Computed values

LaLuNb2O8 in I-4 by r²SCAN -> atomic volume 13.0 Å³/atom
BaTiTa2O8 in P-3m1 by r²SCAN -> heat of formation -3.12 eV per atom